Calculated properties

Q: What does PET-OMat-S (machine-learned potential) give for orthorhombic In3Ga3PAs5 (Pmm2, orthorhombic) (ε_[001] = -0.75%, uniaxial)?
A: The V/N is 26 Å^3/atom.

Q: What does SevenNet-l3i5 (machine-learned potential) give for trigonal Sn3GeSi2 (P3m1, trigonal) (biaxially strained by -1% in the (10-10) plane)?
A: The V/N is 28 Å^3/atom.